Computed values

- (01-12) GaF3 at the fivefold site, reaction Ga* + 3 F* + HI(g) → Ga vacancy + GaF2I(g) + HF(g) at a top Ga atom (originally bonded to 5 F), 2.01 nm² cell: HSE06-D3(BJ)//r2SCAN+rVV10 (remark: r2SCAN+rVV10 missed its lab check on which materials etch) energy of the overall reaction per atom removed 3.51 eV
- an isolated pair of neutral Lu and Pt atoms, lowest electronic state found, relative to the separate atoms: scalar-relativistic PBE0 (remark: not checked against measurements) two-body interaction energy at 0.45 Å separation 7336.6 eV, two-body interaction energy at 0.5 Å separation 5157.7 eV, two-body interaction energy at 0.6 Å separation 2607.9 eV, two-body interaction energy at 0.7 Å separation 1411.6 eV, two-body interaction energy at 0.8 Å separation 798.9 eV, two-body interaction energy at 0.9 Å separation 464.3 eV
- gas-phase release of a singly charged oxygen cation from POBr2⁺ to form PBr2: ωB97M-V//ωB97X-D3(BJ) (remark: not checked against measurements) energy change on dissociation at 0 K 9.99 eV
- surface reaction cyclo[C(CH2)CCHCHCH](ads) → cyclo[C(CH)CCHCHCH](ads) + H(ads) on PtSi(011) (Si termination, b < a < c setting): optB88-vdW//rev-vdW-DF2 (remark: not checked against measurements) reaction energy with each species adsorbed separately -0.16 eV